## Ba3CoNb2O9 [P-3m1], (0001) surface, ending in half a plane of Co over BaO3
r2SCAN+U results
on-site magnetic moment μ of the outermost Co atoms: 2.31 Bohr magnetons